Computed values

We ran PBE on Ba$_2$HfZrS$_6$ (P$\bar{3}$m1) (remark: doubtful: the gap is so narrow that the bands may be crossed or inverted) and found that its theoretical smallest direct gap is 0.069 eV.